First-principles data

formula, symmetry, case, functional, remark, result
MnPd5, Amm2, -, PBEsol, -, mean atomic volume 14.4 Å³ per atom
TlPtSbO6, P312, -, MACE-MPA-0 (machine-learned potential), -, mean atomic volume 13.3 Å³ per atom
C18H16N2O4, P-1, external pressure of 4.5 GPa, HSE06+D3(BJ), -, calculated lowest direct bandgap 3.271 eV; direction-averaged hole mass mh (harmonic mean) 2.563 m_e
cobalt monoboride, Pnma, +4.5% shear deformation between [100] and [010], r2SCAN, "doubtful: the average over energy may be far from the value at the Fermi level itself, and can even change the other way", density of states within about 0.2 eV of the Fermi energy 0.183 states/eV per atom
YLa2O4Cl, P4/mmm, -, SOGGA, -, conduction-band effective mass 0.60 m_e
B6As5Sb, Cm, -, PBEsol, -, direction-averaged hole mass mh (harmonic mean) 0.238 m_e
LiTaO2, P-6m2, -, r2SCAN, -, enthalpy of formation -1.96 eV/atom
SrPdPb3, I4mm, -, r2SCAN, -, enthalpy of formation -0.47 eV/atom
TaSn2S2Se4, Cm, -, rVV10, -, density of states within about 0.2 eV of the Fermi energy 0.248 states/eV per atom; modulus of rigidity (Hill average) 15.27 GPa; E_VRH 39.59 GPa; Poisson's ratio (Voigt–Reuss–Hill average) 0.296
C5H4N2O2, P21/m, -1% uniaxial strain parallel to [010], DD-RSH-CAM, -, calculated lowest direct bandgap 6.601 eV
Mn3Si, Pm-3n, -, WC, -, net magnetic moment μ 0.51 μB/atom
BaMgO2, P4/mmm, -, HISS, -, "C33 188.9 GPa; C44 57.44 GPa; Poisson's ratio (Voigt–Reuss–Hill average) 0.271; speed of sound (longitudinal, polycrystalline) 5.954 km s⁻¹; isotropic aggregate VS 3.338 km s⁻¹; ΘD (elastic) 435.2 K"
Ca2ZnSO6, R-3, -, MACE-MPA-0 (machine-learned potential), -, bulk modulus B0 143 GPa
MgCu2SnTe4, Amm2, -, SevenNet-l3i5 (machine-learned potential), -, mean atomic volume 31.1 Å³ per atom
CS14, R-3m, external pressure of 6 GPa, DD-r2SCANH, -, calculated band gap 3.34 eV
WSnPt2S8, C2/m, -, PET-OMat-S (machine-learned potential), -, lowest zone-centre optic mode frequency (negative when imaginary) -57.44 cm⁻¹
Mg3GaSn4, Pmmm, -, r2SCAN, -, mean atomic volume 23.2 Å³ per atom
Ca2Ir4InSi3, P-4m2, -, vdW-DF3-opt2, doubtful: it includes the strain energy of another functional's geometry, enthalpy of formation -0.72 eV/atom
BaSrAu3Ge4As, Pmm2, -, PBEsol, -, mean atomic volume 21.8 Å³ per atom
Cd2Hg3S2Se3, Cm, (100)-plane biaxial strain: -1.2%, r2SCAN, -, strain energy per atom 1.849 meV atom⁻¹; average in-plane stress (tensile positive) -0.820 GPa
LaLuAl2O6, R32, -, SevenNet-l3i5 (machine-learned potential), -, enthalpy of formation -3.29 eV/atom
Mg2Mn4Se4TeS, Cm, -, r2SCAN, -, net magnetic moment μ 1.67 μB/atom
LuBiC3N6, R3, -2% biaxial strain in the (0001) plane, HLE16, -, conduction-band effective mass 1.17 m_e
BaNaBiTe3, P21/m, -, PET-MAD-S 1.6 (machine-learned potential), -, bulk modulus B0 23 GPa